Computed values

Calculations on In3NpBr7 (#8) with r²SCAN+rVV10 yield an average electron effective mass of 9.10 m_0. With r2SCAN meta-GGA, we obtain for Zn3B7O13Cl (zinc chloroborate) (#161) an average electron effective mass of 0.61 m_0. With r²SCAN+rVV10, we obtain for SrBr2·6H2O (#150) an average electron effective mass of 0.43 m_0. Calculations on LiV(PO4)F (LVPF) (#2) with r²SCAN+U yield an average electron effective mass of 6.30 m_0. Calculations on CsK2NbO4 (#121) with r2SCAN meta-GGA yield an average electron effective mass of 0.59 m_0. With r2SCAN meta-GGA, we obtain for Ac2O3 (actinium sesquioxide) (#164) an average electron effective mass of 0.34 m_0. With r²SCAN+U, we obtain for LiHf2VF11 (#12) an average electron effective mass of 7.20 m_0. With r2SCAN meta-GGA, we obtain for PbHg2O4 (#12) an average electron effective mass of 0.32 m_0. Calculations on GeF4 (I4/mmm) with r²SCAN+rVV10 yield an average electron effective mass of 0.66 m_0. Calculations on PuAmO3 (#62) with r2SCAN meta-GGA yield an average electron effective mass of 6.30 m_0. With r²SCAN+rVV10, we obtain for SrIBr (strontium bromoiodide) (#12) an average electron effective mass of 0.73 m_0. Calculations on Ba2SmRuO6 (Fm-3m) with r2SCAN meta-GGA yield an average electron effective mass of 0.83 m_0. Calculations on Li3Tb2DyS6 (C2/m) with r2SCAN meta-GGA yield an average electron effective mass of 0.47 m_0. With r²SCAN+rVV10, we obtain for Tl2IrBr2F4 (#12) an average electron effective mass of 15.00 m_0. Calculations on CdS (P42/mnm) with r²SCAN+rVV10 yield an average electron effective mass of 0.18 m_0. Experimentally, CdS (P63mc) has an electron mass of 0.2 m_e (300 K). With r²SCAN+rVV10, we obtain for C14H13NO5 (#2) an average electron effective mass of 14.00 m_0. With r2SCAN meta-GGA, we obtain for Sc(BH4)3 (#226) an average electron effective mass of 1.30 m_0. With r2SCAN meta-GGA, we obtain for KAgInF6 (#5) an average electron effective mass of 24.00 m_0. Calculations on NaBiGe2Cl8 (P-1) with r²SCAN+rVV10 yield an average electron effective mass of 1.10 m_0. Calculations on C13H15N3O3 (Cc) with r²SCAN+rVV10 yield an average electron effective mass of 7.90 m_0. Calculations on AlW4Se8 (#216) with r2SCAN meta-GGA yield an average electron effective mass of 3.40 m_0. Calculations on V2(OH)2BrCl (P3m1) with r²SCAN+U+rVV10 yield an average electron effective mass of 1.20 m_0. Calculations on NaY(PO4)F (#12) with r2SCAN meta-GGA yield an average electron effective mass of 0.53 m_0. With r2SCAN meta-GGA, we obtain for Ge7Si25 (#1) an average electron effective mass of 0.28 m_0.